Computed values

crystal	system	method	remark	result
monoclinic HfO2	erbium-for-hafnium substitution (ErHf), defect charge -1, concentration 1e20 cm⁻³, carrier-phonon scattering not included	PBEsol (partly with r²SCAN force constants) + T-matrix and Boltzmann transport	the same calculation in r2SCAN missed its lab check on dopants that give free carriers; the defect's scattering is probably a little low; the host's anharmonic force constants fit less well than usual	mean phonon-defect scattering rate (1.5 THz) 0.49 ns⁻¹; mean phonon-defect scattering rate (2 THz) 1.5 ns⁻¹; mean phonon-defect scattering rate (3 THz) 6.3 ns⁻¹; mean phonon-defect scattering rate (4 THz) 15 ns⁻¹; mean phonon-defect scattering rate (6 THz) 22 ns⁻¹; mean phonon-defect scattering rate (8 THz) 40 ns⁻¹
4H-SiC	aluminum-for-carbon substitution (AlC), 4H, h-site C, charge +3, 2 unpaired electrons, Al off-site, interstitial-plus-vacancy-like, no free-carrier scattering, 1×10²⁰ cm⁻³	r²SCAN + T-matrix and Boltzmann transport	this method missed its lab check on dopants that give free carriers; the defect's scattering is probably a little low; leaves out scattering by the defect's spin or reorientation	mean phonon-defect scattering rate (2 THz) 1.2 ns⁻¹; mean phonon-defect scattering rate (3 THz) 8.9 ns⁻¹; mean phonon-defect scattering rate (4 THz) 60 ns⁻¹; mean phonon-defect scattering rate (6 THz) 300 ns⁻¹; mean phonon-defect scattering rate (8 THz) 210 ns⁻¹; mean phonon-defect scattering rate (12 THz) 190 ns⁻¹
ZnO	manganese-for-zinc substitution (MnZn), neutral defect with 5 unpaired electrons, concentration 1 × 10²⁰ cm⁻³	PBEsol (partly with r²SCAN force constants) + T-matrix and Boltzmann transport	the same calculation in r2SCAN missed its lab check; leaves out scattering by the defect's spin or reorientation; the longest shear waves are probably too slow	mean phonon-defect scattering rate (0.5 THz) 0.010 ns⁻¹; mean phonon-defect scattering rate (1 THz) 0.15 ns⁻¹